formula; space group; system; theory; result; observed
TbFe₃Ni₆P₅; P6₃/mmc; -; DFT-PBE; "a 6.739 Å; length of lattice vector c 9.666 Å"; -
ordered TiS₁.₇₅Te₀.₂₅; Pm; -2% (001) biaxial strain; PBE+D3(BJ); "a 5.694 Å; unit-cell edge length b 3.227 Å; length of lattice vector c 12.32 Å; mass density 3.986 g/cm³; ⟨d_NN⟩ 2.418 Å; minimum first-shell coordination distance d_min of Ti 2.325 Å"; -
SnSi₂O₆; C2; uniaxial [100] strain of -0.5%; DFT-PBE; "a 9.316 Å; unit-cell edge length b 4.967 Å; length of lattice vector c 5.776 Å; mass density 3.366 g/cm³; ⟨d_NN⟩ 1.669 Å; minimum first-shell coordination distance d_min of Si 1.630 Å"; -
ordered Ga₀.₅Al₀.₅N; Pmc2₁; -; DFT (LDA); "a 3.124 Å; unit-cell edge length b 5.399 Å; length of lattice vector c 5.061 Å; mass density 4.851 g/cm³; ⟨d_NN⟩ 1.891 Å"; -
ScInGaAlO₆; R3; -1.5% (0001) biaxial strain; DFT-PBE; "a 5.138 Å; length of lattice vector c 13.91 Å; mass density 5.522 g/cm³; ⟨d_NN⟩ 1.950 Å; minimum first-shell coordination distance d_min of Sc 2.063 Å; distance from scandium to the furthest atom in its first coordination sphere 2.175 Å"; -
anti-Th3P4-type La₄Sb₃; -; uniaxial [111] strain of -2.4%; DFT-PBE; "a 9.687 Å; mass density 6.734 g/cm³; ⟨d_NN⟩ 3.211 Å; minimum first-shell coordination distance d_min of Sb 3.209 Å; distance from antimony to the furthest atom in its first coordination sphere 3.530 Å; average Poisson strain 0.809 %"; unstrained La4Sb3 (I-43d): a = 9.63 Å
SrSnP; P4/nmm; -; DFT (r2SCAN); "a 4.381 Å; length of lattice vector c 8.981 Å; mass density 4.573 g/cm³; ⟨d_NN⟩ 2.660 Å"; a = 4.345, c = 8.942 Å (NbCrN type)
ReCr₂O₆; P4₂/mnm; -; PBE+U; "a 4.606 Å; length of lattice vector c 9.165 Å"; a = 4.542, c = 8.917 Å (trirutile)
YCd₄PO₄; P4/mmm; -; DFT-PBE; "a 4.658 Å; length of lattice vector c 7.803 Å; mass density 6.215 g/cm³; ⟨d_NN⟩ 2.344 Å; minimum first-shell coordination distance d_min of O 2.237 Å; distance from oxygen to the furthest atom in its first coordination sphere 2.330 Å"; -
AlGaMgS₄; -; free-standing 2D crystal; DFT-PBE; "a 3.759 Å; ⟨d_NN⟩ 2.352 Å; separation of the outermost nuclei along the surface normal 9.314 Å"; -
anatase-type ZrO₂; -; uniaxial [001] strain of +1.5%; DFT-PBEsol; "a 3.981 Å; length of lattice vector c 10.82 Å; mass density 4.772 g/cm³; ⟨d_NN⟩ 2.064 Å; minimum first-shell coordination distance d_min of Zr 2.064 Å; distance from zirconium to the furthest atom in its first coordination sphere 2.161 Å"; unstrained ZrO2 (phase not stated): density 6.1 g/cm³ (ceramic, hot isostatically pressed)
ordered GaTe₀.₅Se₀.₅; P3m1; -1.2% (0001) biaxial strain; PBE+D3(BJ); "a 3.890 Å; length of lattice vector c 32.65 Å; mass density 5.370 g/cm³; ⟨d_NN⟩ 2.509 Å; minimum first-shell coordination distance d_min of Ga 2.436 Å; distance from gallium to the furthest atom in its first coordination sphere 2.631 Å"; -